Calculated properties

Nb4ZnC2S [P-6m2] by HSE06 hybrid DFT -> density of states within about 0.2 eV of the Fermi energy 0.385 states/eV per atom
cubic AgLu$_2$Mg [Fm-3m, #225] by PBEsol+SOC -> density of states within about 0.2 eV of the Fermi energy 0.863 states/eV per atom, Fermi-surface average of v$_F$ 3.559 10⁵ m/s